TM gives LaMoGeN (P4/nmm) an E_form of -0.77 eV per atom.